First-principles data

crystal, symmetry, system, method, E_vac − EF [eV]
Ba3 Cu1 Pd3, -, "thin film exposing the (001) face, roughly 15 angstroms thick, using the ordered phase's crystallographic axes, outermost palladium atoms replaced by platinum", optB88-vdW, 1.80
Bi2 Li3 Sm1, "P-3m1, no. 164", "(11-20)-oriented surface, 9.4 Å thick", GGA-PBEsol, 3.89
Rh2 W1, "I41/amd, no. 141", "(001)-oriented surface, 17.2 Å thick", GGA-PBEsol, 5.04
Ag2 Hf1 Zr1, "P4mm, no. 99", "(110)-oriented surface, 7.3 Å thick", WC, 3.89